Simulation summary

Ti at the Σ3 symmetric tilt boundary with (112) boundary plane and [11̄0] tilt axis in fcc Al, solute swapped for an Al atom 3.7 Å from the plane of the boundary, one per 0.78 nm² of boundary area
functional: r2SCAN meta-GGA
remark: this method missed its lab check; may depend on the cell's size
segregation energy ΔE_seg from a bulk Al substitutional site (negative if bound): 0.07 eV